Relaxed structures from a DFT study of the reaction In(CH3)3(g) → In(CH3)2* + CH3* (dissociative adsorption) at the two atoms of one dimer (bare As and bare As) on clean GaAs(001)-c(4×4)β

They can include metastable forms and reference structures, such as a clean host or a free molecule. Learned potentials proposed many of the starting structures, and made any amorphous part.

A slab (As38C3Ga24H21In), relaxed in r2SCAN+rVV10 with the first 28 atoms held:
87
Lattice="11.2954 0 0 0 11.2954 0 0 0 27.5" pbc="T T F"
H 0.589 0.589 6
H 6.237 0.589 6
H 2.235 2.235 6
H 7.882 2.235 6
H 5.058 5.058 6
H 10.706 5.058 6
H 0.589 6.237 6
H 6.237 6.237 6
H 2.235 7.882 6
H 7.882 7.882 6
H 5.058 10.706 6
H 10.706 10.706 6
As 1.412 1.412 6.994
As 7.06 1.412 6.994
As 4.236 4.236 6.994
As 9.883 4.236 6.994
As 1.412 7.06 6.994
As 7.06 7.06 6.994
As 4.236 9.883 6.994
As 9.883 9.883 6.994
Ga 2.824 0 8.406
Ga 8.472 0 8.406
Ga 0 2.824 8.406
Ga 5.648 2.824 8.406
Ga 2.824 5.648 8.406
Ga 8.472 5.648 8.406
Ga 0 8.472 8.406
Ga 5.648 8.472 8.406
As 9.879 1.428 9.82
As 4.218 1.474 9.819
As 1.474 4.219 9.819
As 7.09 4.202 9.814
As 4.202 7.09 9.814
As 9.893 7.11 9.817
As 1.428 9.879 9.82
As 7.11 9.893 9.817
Ga 5.684 0.061 11.179
Ga 5.612 5.612 11.177
Ga 0.061 5.685 11.179
Ga 0.044 0.044 11.25
Ga 2.891 2.892 11.313
Ga 8.545 2.873 11.252
Ga 2.873 8.546 11.252
Ga 8.624 8.624 11.251
As 7.105 7.105 12.397
As 10.019 4.236 12.592
As 4.236 10.019 12.593
As 1.456 1.456 12.662
As 7.103 1.453 12.654
As 1.453 7.104 12.653
As 4.271 4.271 12.799
As 9.985 9.985 12.807
Ga 8.523 5.712 13.741
Ga 5.711 8.523 13.741
Ga 2.862 0.07 14.131
Ga 0.069 2.863 14.129
Ga 8.62 0.262 14.177
Ga 5.593 2.663 14.167
Ga 2.663 5.594 14.166
Ga 0.263 8.62 14.178
As 7.194 4.388 15.269
As 9.814 7.056 15.286
As 4.388 7.194 15.27
As 7.056 9.814 15.285
As 4.186 1.392 15.718
As 10.022 1.558 15.718
As 1.39 4.187 15.716
As 1.558 10.022 15.719
As 6.213 6.212 16.652
As 8.026 8.025 16.742
As 8.927 3.497 16.808
As 10.763 5.321 16.798
As 3.497 8.927 16.808
As 5.322 10.764 16.797
H 5.879 2.929 17.805
H 2.921 5.845 17.789
C 5.727 3.098 18.874
C 3.097 5.748 18.863
H 4.919 2.438 19.196
H 2.426 4.968 19.233
In 5.171 5.178 19.25
H 2.847 6.694 19.344
H 6.643 2.832 19.402
H 7.521 6.272 20.212
H 6.262 7.523 20.225
C 6.47 6.472 20.425
H 6.302 6.29 21.489

A slab (As38C3Ga24H21In), relaxed in r2SCAN+rVV10 with the first 28 atoms held:
87
Lattice="11.2954 0 0 0 11.2954 0 0 0 27.5" pbc="T T F"
H 0.589 0.589 6
H 6.237 0.589 6
H 2.235 2.235 6
H 7.882 2.235 6
H 5.058 5.058 6
H 10.706 5.058 6
H 0.589 6.237 6
H 6.237 6.237 6
H 2.235 7.882 6
H 7.882 7.882 6
H 5.058 10.706 6
H 10.706 10.706 6
As 1.412 1.412 6.994
As 7.06 1.412 6.994
As 4.236 4.236 6.994
As 9.883 4.236 6.994
As 1.412 7.06 6.994
As 7.06 7.06 6.994
As 4.236 9.883 6.994
As 9.883 9.883 6.994
Ga 2.824 0 8.406
Ga 8.472 0 8.406
Ga 0 2.824 8.406
Ga 5.648 2.824 8.406
Ga 2.824 5.648 8.406
Ga 8.472 5.648 8.406
Ga 0 8.472 8.406
Ga 5.648 8.472 8.406
As 9.879 1.427 9.819
As 4.22 1.473 9.82
As 1.474 4.218 9.819
As 7.089 4.203 9.814
As 4.203 7.09 9.814
As 9.892 7.111 9.816
As 1.427 9.879 9.819
As 7.108 9.893 9.818
Ga 0.044 0.044 11.249
Ga 5.682 0.058 11.184
Ga 8.545 2.872 11.249
Ga 5.611 5.611 11.18
Ga 0.06 5.686 11.177
Ga 8.621 8.622 11.249
Ga 2.894 2.892 11.312
Ga 2.873 8.546 11.25
As 7.103 7.106 12.401
As 10.016 4.238 12.588
As 4.231 10.017 12.6
As 1.457 1.458 12.659
As 7.103 1.454 12.654
As 1.457 7.102 12.651
As 4.271 4.269 12.803
As 9.983 9.983 12.804
Ga 8.515 5.703 13.742
Ga 5.703 8.516 13.748
Ga 2.855 0.072 14.136
Ga 0.068 2.865 14.121
Ga 8.628 0.269 14.173
Ga 5.603 2.668 14.173
Ga 2.67 5.601 14.172
Ga 0.269 8.625 14.167
As 7.182 4.398 15.284
As 9.833 7.038 15.272
As 4.403 7.174 15.287
As 7.043 9.827 15.28
As 4.193 1.387 15.72
As 10.033 1.557 15.708
As 1.389 4.189 15.712
As 1.549 10.02 15.721
As 6.194 6.183 16.729
As 8.004 7.993 16.669
As 8.919 3.476 16.808
As 10.755 5.306 16.8
As 3.479 8.911 16.808
As 5.305 10.75 16.803
H 8.034 0.149 18.255
H 9.766 11.042 18.271
C 8.839 11.001 18.845
H 5.631 8.614 19.132
H 10.873 7.791 19.26
In 8.377 8.95 19.43
H 8.969 0.313 19.744
H 9.739 6.577 19.886
C 10.03 7.627 19.934
C 6.326 8.398 19.946
H 6.251 7.339 20.196
H 6.002 8.982 20.81
H 10.368 7.84 20.951

A slab (As38C3Ga24H21In), relaxed in r2SCAN+rVV10 with the first 28 atoms held:
87
Lattice="11.2954 0 0 0 11.2954 0 0 0 27.5" pbc="T T F"
H 0.589 0.589 6
H 6.237 0.589 6
H 2.235 2.235 6
H 7.882 2.235 6
H 5.058 5.058 6
H 10.706 5.058 6
H 0.589 6.237 6
H 6.237 6.237 6
H 2.235 7.882 6
H 7.882 7.882 6
H 5.058 10.706 6
H 10.706 10.706 6
As 1.412 1.412 6.994
As 7.06 1.412 6.994
As 4.236 4.236 6.994
As 9.883 4.236 6.994
As 1.412 7.06 6.994
As 7.06 7.06 6.994
As 4.236 9.883 6.994
As 9.883 9.883 6.994
Ga 2.824 0 8.406
Ga 8.472 0 8.406
Ga 0 2.824 8.406
Ga 5.648 2.824 8.406
Ga 2.824 5.648 8.406
Ga 8.472 5.648 8.406
Ga 0 8.472 8.406
Ga 5.648 8.472 8.406
As 9.878 1.428 9.82
As 4.218 1.474 9.819
As 1.474 4.219 9.819
As 7.09 4.202 9.815
As 4.203 7.088 9.813
As 9.893 7.11 9.817
As 1.426 9.88 9.819
As 7.11 9.893 9.817
Ga 0.042 0.045 11.25
Ga 5.685 0.062 11.179
Ga 5.612 5.611 11.18
Ga 0.061 5.683 11.18
Ga 2.872 8.544 11.247
Ga 2.892 2.892 11.313
Ga 8.548 2.876 11.253
Ga 8.623 8.623 11.251
As 7.105 7.104 12.4
As 10.023 4.235 12.598
As 4.235 10.015 12.587
As 1.457 1.457 12.661
As 7.102 1.458 12.652
As 1.455 7.104 12.652
As 4.27 4.27 12.803
As 9.983 9.984 12.806
Ga 8.522 5.708 13.745
Ga 5.706 8.52 13.742
Ga 2.863 0.065 14.121
Ga 0.076 2.86 14.137
Ga 8.618 0.266 14.172
Ga 5.592 2.662 14.173
Ga 2.663 5.596 14.169
Ga 0.262 8.619 14.174
As 7.19 4.391 15.277
As 9.816 7.057 15.284
As 4.387 7.195 15.28
As 7.049 9.824 15.276
As 4.18 1.383 15.714
As 10.019 1.557 15.718
As 1.39 4.197 15.728
As 1.555 10.024 15.711
As 6.228 6.231 16.66
As 8.028 8.045 16.728
As 8.919 3.487 16.813
As 10.752 5.32 16.803
As 3.482 8.925 16.814
As 5.314 10.759 16.799
H 6.027 2.824 18.217
H 4.355 3.417 18.169
C 5.249 3.335 18.789
H 8.562 6.203 19.167
In 5.943 5.292 19.451
H 3.574 6.726 19.588
H 5.004 2.712 19.652
H 8.589 4.611 19.934
C 8.067 5.568 19.907
H 4.934 7.831 19.868
C 4.541 6.836 20.08
H 8.172 6.06 20.876
H 4.387 6.761 21.159

A slab (As38C3Ga24H21In), relaxed in r2SCAN+rVV10 with the first 28 atoms held:
87
Lattice="11.2954 0 0 0 11.2954 0 0 0 27.5" pbc="T T F"
H 0.589 0.589 6
H 6.237 0.589 6
H 2.235 2.235 6
H 7.882 2.235 6
H 5.058 5.058 6
H 10.706 5.058 6
H 0.589 6.237 6
H 6.237 6.237 6
H 2.235 7.882 6
H 7.882 7.882 6
H 5.058 10.706 6
H 10.706 10.706 6
As 1.412 1.412 6.994
As 7.06 1.412 6.994
As 4.236 4.236 6.994
As 9.883 4.236 6.994
As 1.412 7.06 6.994
As 7.06 7.06 6.994
As 4.236 9.883 6.994
As 9.883 9.883 6.994
Ga 2.824 0 8.406
Ga 8.472 0 8.406
Ga 0 2.824 8.406
Ga 5.648 2.824 8.406
Ga 2.824 5.648 8.406
Ga 8.472 5.648 8.406
Ga 0 8.472 8.406
Ga 5.648 8.472 8.406
As 9.878 1.434 9.829
As 4.229 1.471 9.819
As 1.47 4.224 9.829
As 7.098 4.19 9.803
As 4.22 7.081 9.824
As 9.868 7.114 9.802
As 1.435 9.877 9.8
As 7.102 9.898 9.832
Ga 0.056 0.035 11.224
Ga 5.681 0.065 11.209
Ga 5.638 5.584 11.184
Ga 0.016 5.687 11.165
Ga 2.88 8.559 11.237
Ga 2.933 2.912 11.307
Ga 8.542 2.883 11.268
Ga 8.589 8.594 11.26
As 7.107 7.058 12.444
As 1.496 1.45 12.61
As 9.986 4.262 12.626
As 1.417 7.119 12.575
As 4.247 10.005 12.619
As 7.093 1.486 12.693
As 4.284 4.295 12.824
As 9.983 9.968 12.762
Ga 5.539 8.324 13.765
Ga 8.508 5.712 13.878
Ga 0.11 2.851 14.046
Ga 2.872 0.092 14.126
Ga 8.648 0.25 14.124
Ga 2.708 5.76 14.12
Ga 0.303 8.658 14.116
Ga 5.639 2.747 14.244
As 7.09 9.675 15.117
As 9.969 7.045 15.313
As 4.363 7.026 15.397
As 10.163 1.45 15.627
As 1.492 4.174 15.559
As 7.324 4.402 15.558
As 1.503 10.087 15.691
As 4.223 1.402 15.776
As 5.302 10.589 16.561
As 8.2 8.126 16.741
As 3.403 8.858 16.695
As 9.168 3.36 16.802
As 10.953 5.241 16.755
As 6.755 6.153 17.305
H 9.213 0.118 18.209
H 9.074 5.774 18.595
In 6.914 10.082 18.74
H 7.994 1.271 18.775
C 8.008 5.717 18.808
C 8.429 0.287 18.947
H 7.762 4.721 19.176
H 5.397 7.907 19.391
H 7.753 6.453 19.573
H 8.856 0.245 19.949
C 5.825 8.708 19.992
H 5.013 9.264 20.463
H 6.473 8.295 20.764

A slab (As38C3Ga24H21In), relaxed in r2SCAN+rVV10 with the first 28 atoms held:
87
Lattice="11.2954 0 0 0 11.2954 0 0 0 27.5" pbc="T T F"
H 0.589 0.589 6
H 6.237 0.589 6
H 2.235 2.235 6
H 7.882 2.235 6
H 5.058 5.058 6
H 10.706 5.058 6
H 0.589 6.237 6
H 6.237 6.237 6
H 2.235 7.882 6
H 7.882 7.882 6
H 5.058 10.706 6
H 10.706 10.706 6
As 1.412 1.412 6.994
As 7.06 1.412 6.994
As 4.236 4.236 6.994
As 9.883 4.236 6.994
As 1.412 7.06 6.994
As 7.06 7.06 6.994
As 4.236 9.883 6.994
As 9.883 9.883 6.994
Ga 2.824 0 8.406
Ga 8.472 0 8.406
Ga 0 2.824 8.406
Ga 5.648 2.824 8.406
Ga 2.824 5.648 8.406
Ga 8.472 5.648 8.406
Ga 0 8.472 8.406
Ga 5.648 8.472 8.406
As 9.879 1.428 9.82
As 4.218 1.474 9.819
As 1.474 4.219 9.819
As 7.09 4.202 9.814
As 4.202 7.09 9.814
As 9.893 7.11 9.817
As 1.427 9.879 9.82
As 7.11 9.893 9.817
Ga 5.684 0.061 11.179
Ga 5.612 5.612 11.177
Ga 0.061 5.684 11.179
Ga 0.044 0.044 11.25
Ga 2.891 2.892 11.313
Ga 8.545 2.873 11.252
Ga 2.873 8.545 11.252
Ga 8.624 8.624 11.251
As 7.105 7.105 12.398
As 10.019 4.236 12.593
As 4.236 10.018 12.593
As 1.456 1.456 12.661
As 7.103 1.453 12.654
As 1.453 7.103 12.654
As 4.271 4.271 12.799
As 9.985 9.985 12.808
Ga 8.523 5.711 13.741
Ga 5.711 8.523 13.742
Ga 2.862 0.069 14.129
Ga 0.069 2.862 14.13
Ga 8.62 0.262 14.178
Ga 5.593 2.663 14.167
Ga 2.663 5.594 14.167
Ga 0.262 8.62 14.178
As 7.194 4.387 15.269
As 9.814 7.056 15.286
As 4.387 7.194 15.27
As 7.056 9.814 15.286
As 4.185 1.391 15.717
As 10.022 1.558 15.719
As 1.391 4.186 15.717
As 1.558 10.022 15.718
As 6.212 6.211 16.653
As 8.025 8.025 16.743
As 8.926 3.496 16.808
As 10.764 5.32 16.798
As 3.496 8.927 16.809
As 5.32 10.764 16.797
H 5.888 2.922 17.789
H 2.934 5.895 17.8
C 5.735 3.083 18.859
C 3.095 5.722 18.866
H 4.928 2.419 19.175
H 2.431 4.908 19.167
In 5.172 5.159 19.248
H 6.651 2.814 19.385
H 2.823 6.628 19.409
H 7.52 6.247 20.217
H 6.262 7.5 20.237
C 6.469 6.447 20.431
H 6.3 6.259 21.494

A slab (As38C3Ga24H21In), relaxed in r2SCAN+rVV10 with the first 28 atoms held:
87
Lattice="11.2954 0 0 0 11.2954 0 0 0 27.5" pbc="T T F"
H 0.589 0.589 6
H 6.237 0.589 6
H 2.235 2.235 6
H 7.882 2.235 6
H 5.058 5.058 6
H 10.706 5.058 6
H 0.589 6.237 6
H 6.237 6.237 6
H 2.235 7.882 6
H 7.882 7.882 6
H 5.058 10.706 6
H 10.706 10.706 6
As 1.412 1.412 6.994
As 7.06 1.412 6.994
As 4.236 4.236 6.994
As 9.883 4.236 6.994
As 1.412 7.06 6.994
As 7.06 7.06 6.994
As 4.236 9.883 6.994
As 9.883 9.883 6.994
Ga 2.824 0 8.406
Ga 8.472 0 8.406
Ga 0 2.824 8.406
Ga 5.648 2.824 8.406
Ga 2.824 5.648 8.406
Ga 8.472 5.648 8.406
Ga 0 8.472 8.406
Ga 5.648 8.472 8.406
As 9.88 1.426 9.82
As 4.219 1.474 9.819
As 1.474 4.218 9.82
As 7.088 4.202 9.813
As 4.202 7.091 9.815
As 9.892 7.11 9.817
As 1.429 9.878 9.819
As 7.11 9.893 9.818
Ga 0.046 0.042 11.25
Ga 5.683 0.061 11.18
Ga 8.544 2.872 11.247
Ga 5.612 5.612 11.178
Ga 0.061 5.685 11.179
Ga 2.893 2.892 11.313
Ga 2.875 8.548 11.254
Ga 8.623 8.622 11.251
As 7.104 7.104 12.4
As 10.013 4.237 12.588
As 4.235 10.023 12.6
As 1.459 1.456 12.661
As 7.104 1.454 12.652
As 1.456 7.104 12.653
As 4.272 4.27 12.802
As 9.986 9.983 12.806
Ga 8.519 5.708 13.744
Ga 5.707 8.52 13.744
Ga 2.862 0.077 14.14
Ga 0.063 2.86 14.117
Ga 8.619 0.261 14.174
Ga 5.598 2.663 14.169
Ga 2.662 5.593 14.168
Ga 0.264 8.618 14.177
As 7.196 4.385 15.281
As 9.819 7.051 15.283
As 4.389 7.192 15.278
As 7.059 9.811 15.283
As 4.2 1.392 15.729
As 10.025 1.554 15.71
As 1.383 4.179 15.704
As 1.558 10.021 15.721
As 6.222 6.221 16.66
As 8.038 8.029 16.738
As 8.93 3.485 16.812
As 10.766 5.315 16.797
As 3.495 8.926 16.812
As 5.328 10.754 16.8
H 2.973 5.323 17.852
H 5.979 3.178 18.941
C 3.087 5.712 18.866
H 2.624 6.697 18.922
In 5.2 5.782 19.414
H 2.556 5.031 19.535
H 5.72 8.506 19.45
C 6.239 3.893 19.724
H 7.321 4.021 19.74
C 6.058 7.677 20.076
H 7.148 7.652 20.071
H 5.93 3.466 20.681
H 5.726 7.878 21.097

A slab (As38C3Ga24H21In), relaxed in r2SCAN+rVV10 with the first 28 atoms held:
87
Lattice="11.2954 0 0 0 11.2954 0 0 0 27.5" pbc="T T F"
H 0.589 0.589 6
H 6.237 0.589 6
H 2.235 2.235 6
H 7.882 2.235 6
H 5.058 5.058 6
H 10.706 5.058 6
H 0.589 6.237 6
H 6.237 6.237 6
H 2.235 7.882 6
H 7.882 7.882 6
H 5.058 10.706 6
H 10.706 10.706 6
As 1.412 1.412 6.994
As 7.06 1.412 6.994
As 4.236 4.236 6.994
As 9.883 4.236 6.994
As 1.412 7.06 6.994
As 7.06 7.06 6.994
As 4.236 9.883 6.994
As 9.883 9.883 6.994
Ga 2.824 0 8.406
Ga 8.472 0 8.406
Ga 0 2.824 8.406
Ga 5.648 2.824 8.406
Ga 2.824 5.648 8.406
Ga 8.472 5.648 8.406
Ga 0 8.472 8.406
Ga 5.648 8.472 8.406
As 9.879 1.427 9.819
As 4.219 1.474 9.819
As 1.473 4.22 9.82
As 7.09 4.202 9.815
As 4.203 7.089 9.815
As 9.892 7.109 9.817
As 1.427 9.879 9.819
As 7.111 9.892 9.816
Ga 0.043 0.044 11.249
Ga 5.686 0.061 11.178
Ga 5.612 5.611 11.18
Ga 0.058 5.683 11.184
Ga 8.622 8.621 11.25
Ga 2.892 2.894 11.311
Ga 8.547 2.873 11.252
Ga 2.872 8.545 11.251
As 7.106 7.103 12.401
As 10.017 4.232 12.6
As 4.24 10.016 12.589
As 1.457 1.457 12.657
As 7.102 1.455 12.653
As 1.452 7.104 12.655
As 4.27 4.27 12.801
As 9.982 9.983 12.806
Ga 5.705 8.515 13.745
Ga 8.517 5.704 13.75
Ga 2.864 0.068 14.118
Ga 0.072 2.854 14.134
Ga 8.624 0.268 14.171
Ga 5.602 2.67 14.172
Ga 2.668 5.602 14.17
Ga 0.266 8.627 14.175
As 7.176 4.4 15.288
As 9.824 7.043 15.286
As 4.394 7.182 15.281
As 7.039 9.827 15.283
As 4.187 1.39 15.711
As 10.021 1.551 15.722
As 1.389 4.191 15.716
As 1.556 10.035 15.707
As 6.177 6.188 16.726
As 7.989 7.994 16.685
As 8.913 3.482 16.812
As 10.755 5.304 16.801
As 3.471 8.918 16.805
As 5.298 10.755 16.796
H 0.111 8.137 18.181
H 10.876 9.833 18.204
C 10.936 8.913 18.788
H 9.297 5.525 19.497
In 8.963 8.294 19.484
H 6.764 9.966 19.461
H 7.567 5.89 19.669
H 0.284 9.102 19.65
C 8.574 6.196 19.96
C 7.547 9.785 20.199
H 8.048 10.733 20.398
H 8.65 6.08 21.045
H 7.069 9.437 21.116
